First-principles data

According to HISS, a Si dangling bond (backed by one Ge, one O and one Si) near the interface of HfO2/SiO2 on Si0.75Ge0.25(001) strained to Si (0.6 Å into the Si0.75Ge0.25 from interface 1, the upper (001) face of Si0.75Ge0.25 against SiO2, total charge 0, reaction: Si• + HCl → Si-Cl + H) (remark: one path at one site in one model; the released atom ends up bonded, not free; an end point may not be fully relaxed; the products have a lower arrangement; not checked against measurements) has a final-state energy relative to the isolated neutral dangling bond and gas-phase HCl of 0.12 eV.
At the scalar-relativistic PBE0 level, the isolated neutral B–Ge diatomic system (lowest-lying state found, measured from the free-atom dissociation limit) (remark: not checked against measurements) shows a potential energy of interaction with the atoms 0.35 Å apart of 927.0 eV, a potential energy of interaction with the atoms 0.4 Å apart of 671.6 eV, a potential energy of interaction with the atoms 0.45 Å apart of 487.2 eV, a potential energy of interaction with the atoms 0.5 Å apart of 354.6 eV, a potential energy of interaction with the atoms 0.6 Å apart of 195.1 eV and a potential energy of interaction with the atoms 0.7 Å apart of 114.3 eV.
At the a collision-limit estimate on r2SCAN-D4//PBE0-D3(BJ) level, the gas-phase reaction Hf(OMe)3(SMe) → Hf(OMe)3 + SMe (remark: not checked against measurements) shows a maximum possible log10 k∞ at 200 °C, k∞ in s⁻¹ of -19.4, a maximum possible log10 k∞ at 300 °C, k∞ in s⁻¹ of -12.5 and a maximum possible log10 k∞ at 400 °C, k∞ in s⁻¹ of -7.6.
According to rev-vdW-DF2, the reaction CNH2* → CNH* + H* on Ir(111) has a N-H bond length in the transition state (breaking bond) of 1.42 Å, a ν_imag of the transition state (magnitude, slab frozen) of 1482 cm⁻¹, a Bader charge on the adsorbate in the transition state (net) of -0.25 e and an E_ZPE(TS) − E_ZPE(IS) of -0.18 eV.